According to DFT-LDA, the Y(Mo) defect in MoAl5 [C2/c] (1 out of 6) has a density of states N(E) averaged over approximately EF ± 0.4 eV of 0.271 states/eV per atom.
At the BEEF-vdW level, the Zn(Co) defect in ε-tricobalt nitride (1 out of 18) shows a density of states N(E) averaged over approximately EF ± 0.4 eV of 1.171 states/eV per atom, an electron spin polarization in an energy window around EF of -46.82 %, a net magnetic moment of the simulation cell (spin only) of 13.67 μ_B and a largest on-site spin moment of 1.003 μ_B.
According to OFR2, Ni8SiGe7 [R3] has a density of states N(E) averaged over approximately EF ± 0.4 eV of 0.464 states/eV per atom.
At the HSE03 level, the P(Ge) defect (site 4 of 5) in ordered Ge2.5Si1.5C3 [Cm] (1 out of 15) shows a density of states N(E) averaged over approximately EF ± 0.4 eV of 0.130 states/eV per atom.
At the WC level, HfTaC2 [R-3m] shows a density of states N(E) averaged over approximately EF ± 0.4 eV of 0.273 states/eV per atom.
At the r²SCAN level, the Na(V) defect in body-centered cubic vanadium (1 out of 32) shows a density of states N(E) averaged over approximately EF ± 0.4 eV of 1.487 states/eV per atom.
According to GGA-PBEsol, Nb5Bi [C2/m] has a density of states N(E) averaged over approximately EF ± 0.4 eV of 0.833 states/eV per atom.
At the optB88-vdW level, the As(Sn) defect in LaScNi2Sn2 [P-3m1] (with 25% arsenic) shows a density of states N(E) averaged over approximately EF ± 0.4 eV of 0.639 states/eV per atom.